| Compound | Space group | Case | Theory | Remark | Formation energy E_f [eV] |
|---|---|---|---|---|---|
| ordered NiSe1.5S0.5 | - | neutral Se-on-Ni antisite (Se_{Ni}) (next to 2 S and 4 Se) in a sheet, 36 atoms per supercell, pure elements as reference | rMS-RPBEl | doubtful: it includes the strain energy of another functional's geometry | 1.92 |
| Sn3Ge5Se2Te6 | Cm | neutral Se vacancy (next to 3 Ge and 3 Sn), 48-atom cell, from the pure elements | r2SCAN | - | 2.28 |
| Ga3In4Sb7 | I-4m2, #119 | neutral In vacancy defect (Vac_{In}) (site 2 of 2), 28 atoms per supercell, pure elements as reference | HSE06 | doubtful: it includes the strain energy of another functional's geometry | 3.09 |
| NbTe5 | Cmcm, #63 | neutral Te vacancy defect (Vac_{Te}) (6-fold site), niobium-rich, 36 atoms/cell | r2SCAN+D3(BJ) | - | 0.22 |
| GaInN4Sc2 | Pmmm, #47 | neutral Li interstitial (Li_{i}), 32 atoms per supercell, pure elements as reference | LDA | doubtful: it includes the strain energy of another functional's geometry | 1.16 |
| Co3Mo2Ru3 | Amm2, #38 | neutral Mo-on-Co antisite (Mo_{Co}) (site 2 of 2), 32 atoms per supercell, pure elements as reference | SevenNet-0 (machine-learned potential) | - | 0.08 |
| B5Cu3Pt9 | P-62m, #189 | neutral B-on-Pt antisite (B_{Pt}) (3-fold site), 34 atoms per supercell, pure elements as reference | r2SCAN+SOC | doubtful: it includes the strain energy of another functional's geometry | 2.66 |
| rubidium tetracyanoborate | I41/a, #88 | neutral Rb vacancy defect (Vac_{Rb}), 40 atoms per supercell, pure elements as reference | r2SCAN+D3(BJ)-ATM | - | 7.79 |
| Ca4In3 | R-3, #148 | neutral Ca vacancy defect (Vac_{Ca}) (next to 8 Ca and 6 In), indium-rich, 28 atoms/cell | r2SCAN+SOC | doubtful: it includes the strain energy of another functional's geometry | -0.48 |
| GeHf2O8Ti | P2, #3 | neutral Hf vacancy defect (Vac_{Hf}) (site 2 of 2), 36 atoms per supercell, pure elements as reference | vdW-DF-C09 | doubtful: it includes the strain energy of another functional's geometry | 16.34 |
| BaO3Sn2 | Pca21, #29 | neutral O vacancy defect (Vac_{O}) (site 3 of 3), 24 atoms per supercell, pure elements as reference | LDA | doubtful: it includes the strain energy of another functional's geometry | 4.27 |
| Engel's salt (KMgH9C2O10) | - | neutral H vacancy defect (Vac_{H}) (site 1 of 5), 46 atoms per supercell, pure elements as reference | LDA | doubtful: it includes the strain energy of another functional's geometry | 3.13 |